Ag on Ti's site in tetragonal BaTiO3 (P4mm) was studied in r2SCAN with HSE06 band edges (remark: the perfect host is probably unstable at 0 K), where its max. stable charge state q equals 1 e and its lowest value of q among the stable charge states equals -3 e.

Within r2SCAN with a full core hole, an O atom (of a hydroxyl; neighbours In at 2.26 Å (which has 5 O), In at 2.27 Å (6 O), In at 2.37 Å (6 O); H at 0.978 Å; 0.98 Å from the defect) at interstitial H (charge +1; as a hydroxyl; nearest metals In at 2.6 Å, In at 2.7 Å, In at 2.7 Å, In at 2.8 Å and In at 2.9 Å) in amorphous indium zinc oxide with an atomic In:Zn ratio of 1:1 (1 eV broadening, energy scale calibrated to ZnO's measured peak) (remark: not checked against measurements; a learned potential made the glass) is found to have an O K-edge absorption cross section at the 1st of 2 peaks of 1.14 Mb and an O K-edge XAS peak cross-section (peak 2 of 2) of 0.99 Mb.

Within DD-PBE0 on HSE06 geometries, the Ti_Si-Ga_Si associate in 4H-carborundum (P6₃mc) (4H polytype, charge 0, spin 1/2, on the hexagonal site of Si and the quasi-cubic site of Si, about Cs symmetry, nucleus: C with 4 Si at 1.89 to 1.90 Å, 3.0 Å from the atom with the most spin, mean of 2 alike) (remark: probably depends on the cell's size) is found to have an isotropic ¹³C hyperfine coupling constant of 6.02 MHz, an anisotropic ¹³C HFC A_aniso (A∥ = A_iso + 2A_aniso) of 8.42 MHz and a spin density integrated over the atom's Voronoi cell of 0.075 electrons.

P_N in beta-trisilicon tetranitride (P6₃/m) (6h N site, charge -2, P relaxed off the site, no free-carrier scattering, 1e20 defects/cm³, averaged over directions) was studied in PBEsol (partly with r2SCAN force constants) + T-matrix and Boltzmann transport (remark: the same calculation in r2SCAN missed its lab check on dopants that give free carriers; the defect's scattering is probably a little low; this method makes the pure crystal's conductivity far too high), where its lattice thermal conductivity κ_L at 200 K equals 95.2 W/m-K, its lattice thermal conductivity κ_L at 400 K equals 53.0 W/m-K and its lattice thermal conductivity κ_L at 600 K equals 38.5 W/m-K.

Within PBEsol, Tiᵢ in gallium(III) phosphide (in the lowest form on its migration path) (remark: not checked against measurements) is found to have a relaxation volume in charge state +1 with the Fermi level at the valence band maximum of 10.5 Å3 and a relaxation volume for q = +1, E_F at the CBM of 7.1 Å3.

the gas-phase dissociation MoCl5(OSiMe3) → MoCl4(OSiMe3) + Cl was studied in PBE0-D3(BJ)//ωB97X-D3(BJ) (remark: not checked against measurements), where its bond dissociation energy at 0 K equals 1.33 eV.

Within G0W0@ωB97X-D3(BJ)//ωB97X-D3(BJ), gaseous BCl2(OEt) (name: dichloro(ethoxy)borane) is found to have a vertical ionization energy from occupied level 1 (counted from the HOMO, degenerate levels as one) of 11.6 eV, a vertical ionization energy from occupied level 2 (counted from the HOMO, degenerate levels as one) of 11.7 eV, a vertical ionization energy from occupied level 3 (counted from the HOMO, degenerate levels as one) of 12.1 eV, a vertical ionization energy from occupied level 4 (counted from the HOMO, degenerate levels as one) of 12.4 eV, a vertical ionization energy from occupied level 5 (counted from the HOMO, degenerate levels as one) of 12.5 eV and a vertical ionization energy from occupied level 6 (counted from the HOMO, degenerate levels as one) of 13.5 eV.

Within DD-RSH-CAM, Pt_B in boron nitride (F4̄3m) (remark: spin-orbit coupling matters here, and is left out; less sure for a partly filled d or f shell) is found to have a (2+/+) thermodynamic transition level above the valence band edge of 1.04 eV, a (2+/+) thermodynamic transition level below the conduction band edge of 5.50 eV, a (+/0) thermodynamic transition level above the valence band edge of 2.08 eV, a (+/0) thermodynamic transition level below the conduction band edge of 4.46 eV, a (0/-) thermodynamic transition level above the valence band edge of 4.05 eV and a (0/-) thermodynamic transition level below the conduction band edge of 2.49 eV.

Within rev-vdW-DF2//r2SCAN+rVV10, the reaction Cu(acac)2 → Cu(acac)* + acac* (dissociative adsorption) on pristine Ir(111) surface (1.02 nm² cell) (remark: r2SCAN+rVV10 missed its lab check on barriers; a higher saddle may lie on the way; a lower path may exist; crowded by its periodic images; the saddle covers only a later part of the step) is found to have a transition-state energy relative to the adsorbed state of 0.46 eV and a ΔE‡_overall, largest rise from any state to a subsequent one of 0.46 eV.

Within HSE06 on r2SCAN geometries, an In atom (with a share of the trapped electrons; neighbours O at 2.13, 2.15, 2.25 and 2.25 Å; nearest metal In at 2.81 Å; 1.94 Å from the defect) at an O vacancy holding one H (charge -1; as H on metal; the missing O was bonded to 3 In and 1 Zn; nearest metals In at 1.9 Å, In at 2.1 Å, In at 2.6 Å, Zn at 2.7 Å and In at 2.9 Å) in amorphous indium zinc oxide with an atomic In:Zn ratio of 2:1 (remark: such values missed their lab check, which had only other elements; a learned potential made the glass; it may ionize in a larger cell; metals trap two of the electrons, and in HSE06 such forms are almost never as stable as charge +1) is found to have a C_Q(¹¹⁵In) of -207 MHz and a η_Q of 0.79.

Within ωB97M-V//r2SCAN+rVV10, the reaction O-H* + ZnEt2 → O-ZnEt* + C2H6 (first ligand exchange) on Ge(100)-(2×1) with 0.5 ML OH and 0.5 ML H, one of each per dimer, every OH on the same side of the dimer row (1.28 nm² cell) (remark: not checked against measurements) is found to have a ΔE_ads before reaction (negative if bound) of -0.78 eV, an E_rxn (separated products vs. separated reactants) of -1.38 eV, a reaction energy ΔE, separated reactants → adsorbed products (before desorption) of -1.58 eV and an energy cost of desorbing the gaseous product from the surface of 0.20 eV.

A Sn atom (bonded to 3 N, and to As of the surface) of intact adsorbed Sn(NMe2)4 on clean GaAs(110) (coverage 0.74 per nm²) was studied in HSE06 ΔSCF on r2SCAN+rVV10 geometries (remark: not checked against measurements; partly dissociated, with a bond stretched by over 18%), where its Sn 3d5/2 binding-energy shift from the gas-phase Sn(NMe2)4 reference (Sn bonded to 4 N) equals -0.45 eV.

An O atom (bonded to 1 In and 2 Zn; 3.97 Å from the defect) at interstitial H (charge +1; as a hydroxyl; nearest metals In at 2.4 Å, Zn at 2.5 Å, In at 2.6 Å, In at 2.7 Å and In at 3.0 Å) in amorphous In-Ga-Zn oxide (In:Ga:Zn = 5:1:6) was studied in r²SCAN (remark: not checked against measurements; a learned potential made the glass; without the cell's charged background, about 0.2 eV higher per unit of positive charge; with the core hole its sign may differ), where its initial-state contribution to the O 1s binding energy shift from the average over O atoms in the defect-free film equals -0.05 eV and its O 1s binding energy shift in the initial-state approximation, relative to the same atom without the defect equals 0.09 eV.

A vacancy of Si next to interstitial O in zinc-blende SiGe (F-43m) (an ordered alloy, net spin 0 μB at charge 0 and 1 μB at charge -1) was studied in r²SCAN (remark: the same atoms are lower as another defect; from an extrapolated curve; such barriers missed their lab check, and real ones can be far lower), where its height of the crossing point above the initial-state minimum in the configuration coordinate diagram, electron capture at q = 0 equals 0.30 eV.

The O atom (of those within 4 Å) whose 1s level changes most at an O vacancy (charge 0) in amorphous indium zinc oxide with an atomic In:Zn ratio of 1:2 was studied in r2SCAN with a full core hole (remark: such values missed their lab check; a learned potential made the glass; some sites may ionize in a larger cell; some sites aren't minima in HSE06; some sites include a lasting rearrangement of the glass), where its 26-site average of the O K-shell photoabsorption threshold E_th (0.25 Mb crossing, 1 eV smearing, calibrated to the experimental ZnO peak position) equals 531.48 eV, its lowest O K-edge XAS onset energy among 26 sites (at a cross section of 0.25 Mb, broadened by 1 eV, aligned to the experimental ZnO peak) equals 530.90 eV, its highest site-resolved O K-edge NEXAFS onset (26 sites, threshold of 0.25 Mb, spectra broadened by 1 eV and calibrated to the experimental peak of ZnO) equals 532.15 eV, its 1σ dispersion in the onset position of the oxygen K absorption edge over 26 sites equals 0.35 eV, its photon energy at which the O K-edge cross-section first reaches 0.25 Mb, averaged over the 8 sites bonded to 2 In and 2 Zn (1 eV broadening, calibrated to the measured ZnO peak) equals 531.28 eV and its photon energy at which the O K-edge cross-section first reaches 0.25 Mb, averaged over the 3 sites bonded to 1 In and 2 Zn (1 eV broadening, calibrated to the measured ZnO peak) equals 531.32 eV.

Within r²SCAN, a Zn atom (bonded to 4 O; 2.67 Å from the defect) at interstitial H (charge +1; as a hydroxyl; nearest metals Zn at 2.5 Å, Ga at 2.5 Å, Zn at 2.5 Å, Zn at 2.6 Å and Zn at 2.7 Å) in amorphous Ga-Zn oxide (Ga:Zn = 1:5) (remark: not checked against measurements; a learned potential made the glass; without the cell's charged background, about 0.2 eV higher per unit of positive charge; with the core hole its sign may differ) is found to have an initial-state contribution to the Zn 1s binding energy shift from the average over Zn atoms in the defect-free film of -0.29 eV and a Zn 1s binding energy shift in the initial-state approximation, relative to the same atom without the defect of 0.02 eV.

a single Ag adatom on bare rutile TiO2(110) was studied in transition-state theory on PBEsol with r2SCAN+rVV10's prefactor (remark: the same calculation in r2SCAN+rVV10 missed its lab check on barriers; the search for paths was incomplete; a saddle lies slightly off the traced path; depends on the slab's thickness; the prefactor is assumed, and may be tenfold off), where its single-path hopping rate in the second most favorable direction at 25 °C equals 1700 s⁻¹, its single-path hopping rate in the second most favorable direction at 100 °C equals 96000 s⁻¹, its single-path hopping rate in the second most favorable direction at 250 °C equals 9.7e+06 s⁻¹ and its single-path hopping rate in the second most favorable direction at 400 °C equals 1.3e+08 s⁻¹.

Interstitial Ta in zinc-blende BP (F-43m) (charge +1, no free-carrier scattering) was studied in HSE06 (partly with r2SCAN force constants) + T-matrix and Boltzmann transport (remark: the same calculation in r2SCAN missed its lab check on dopants that give free carriers; from a small supercell, whose images affect the defect strongly), where its critical defect concentration for a 10% drop in κ_L at room temperature equals 5.1e+17 cm⁻³ and its critical defect concentration for a 50% drop in κ_L at room temperature equals 8.2e+18 cm⁻³.

the reaction SiH3CH3* → SiH2CH3* + H* on Si-terminated NbSi2(10-12) precovered with 3.9 N(CH3)2 per nm² (1.53 nm² cell) was studied in r2SCAN+rVV10//rev-vdW-DF2 (remark: the same calculation in rev-vdW-DF2 missed its lab check on clean surfaces' barriers; an adsorbed state may be short-lived; the layer rearranges into a higher form than its reference, and a lower one may exist), where its transition-state energy relative to the adsorbed reactant equals 0.18 eV.

Within r2SCAN+rVV10, the reaction O-H* + InMe2(dmp) → O-InMe(dmp)* + CH4 (first ligand exchange; dmp = 3-dimethylaminopropyl) on a-InGaZnO₄ surface with an areal OH density of 6.9 × 10¹⁴ cm⁻² (1.16 nm² cell) (remark: not checked against measurements; a bond of the adsorbed molecule has already changed; includes a rearrangement of the surface; one patch of a glass that a learned potential made) is found to have a pre-reaction adsorption energy (negative = energetically favorable) of -1.25 eV.

Within r2SCAN molecular dynamics, the recoil ejection of F from the surface of initially bare W(110), then modified (added F: 4.7 per nm²) (kick along the outward normal to the F atom, which has 3 F-W bonds to the surface and lies 0.12 Å below the highest atom, 0.85 nm² cell at 0 K, one trajectory after a recoil of 5.452 eV) is found to have a maximum attractive force on the departing F atom of 2.66 eV/Å, a fluorine height increase Δh at peak force of 0.71 Å, a polar emission angle as the F comes clear of the surface of 10 °, a kinetic energy of the outgoing fluorine atom transverse to the surface normal as it comes free of 0.03 eV, a slab kinetic energy as the F atom clears the surface of 0.11 eV and a greatest atomic displacement in the substrate at the instant the recoiling F escapes of 0.11 Å.

N on O's site next to a vacancy of Zn in wurtzite ZnO (P63mc) (charge -2, Cs symmetry, atom: the defect's N, with 3 Zn as neighbours) was studied in r²SCAN, where its Einstein frequency along the stiffest axis (all other atoms fixed) equals 623 1/cm, its Einstein-oscillator wavenumber ν̃_E for one atom vibrating along its second-stiffest axis in an otherwise rigid lattice equals 606 1/cm and its Einstein wavenumber along the softest principal axis (all other atoms fixed) equals 303 1/cm.

Within PBEsol on HSE06 geometries, the Sb_Si-Au_Si associate in elemental silicon (charge -1, spin 1/2, about Cs symmetry, nucleus: Si with 3 Si at 2.32 to 2.37 Å and 1 Au at 2.37 Å, 2.37 Å from the atom with the most spin, mean of 2 alike) (remark: the isotropic part lacks core polarization) is found to have a ²⁹Si a_iso of -69.3 MHz and an anisotropic HF interaction constant b for ²⁹Si (defined by A∥ = a + 2b) of -16.7 MHz.

Kᵢ in alpha-quartz silicon dioxide (charge 0, spin 1/2, about C1 symmetry, nucleus: O with 2 Si at 1.60 to 1.75 Å and 1 K at 2.76 Å, 1.75 Å from the atom with the most spin) was studied in HSE06 (remark: this charge is never the stable one), where its ¹⁷O principal hyperfine coupling constant (smallest in magnitude) equals -96.2 MHz, its ¹⁷O A-tensor eigenvalue of intermediate magnitude equals -98.1 MHz, its oxygen-17 hyperfine interaction tensor eigenvalue farthest from zero equals -154 MHz and its A_iso^core(¹⁷O) equals 13.6 MHz.